Simulation summary

CuAu-ordered GaAs₀.₅P₀.₅ by DFT (PBEsol) => hole mass (harmonic mean over directions) 0.143 m_e
CdZn₂Sn (F4̄3m) by DFT (PBEsol) => mean Fermi velocity 10.76 10⁵ m/s